Simulation summary

the first transition state in the aqueous cleavage of the Y-O bond of Y(OH)2(H2O)-OSi(OH)3 (a cluster model of a silicate of Y) by F⁻ (3 further explicit waters, etchant at 1 mol/L, a path on which the metal first binds the new group; at this point: Y-F forms) was studied in ωB97M-V/SMD//B3LYP-D4, where its Y-F Wiberg bond order (forming bond) equals 0.13.